Simulation summary

According to r²SCAN+rVV10, the reaction Cl* + GeH4 → H* + GeH3Cl on Si(100)-(2×1), with one Cl on each dimer atom (1.18 nm² cell) (remark: this method missed its lab check on barriers) has an energy barrier with respect to the adsorbed state of 1.66 eV and a transition-state energy relative to the separated reactants of 1.52 eV.

According to rev-vdW-DF2//r²SCAN+rVV10, the reaction O-SiH2(NHtBu)* + H2O + H2O → O-SiH2(OH)* + tBuNH2 + H2O (co-reactant's ligand exchange; following O-H* + SiH2(NHtBu)2 → O-SiH2(NHtBu)* + tBuNH2; the grafted Si is bonded to one O of the surface) on α-cristobalite SiO2(101) with 4.9 single silanols per nm² (1.63 nm² cell) (remark: r2SCAN+rVV10 missed its lab check on barriers; a higher saddle may lie on the way; a lower path may exist) has an activation energy with respect to the adsorbed reactant of 0.82 eV, a transition-state energy relative to the separated reactants of -0.35 eV, a reverse barrier height with respect to the products in their adsorbed state of 0.84 eV and an overall activation energy, largest rise from any state to a later one, with desorption included of 1.10 eV.